Calculated properties

1L-ZrOF2 in the NbOI2-type phase (relaxed from a polar start) was studied in r2SCAN+rVV10 (remark: not checked against measurements; it has no polar well; another form is lower than the polar one), where its thickness d (outermost atomic plane to outermost atomic plane) equals 2.57 Å.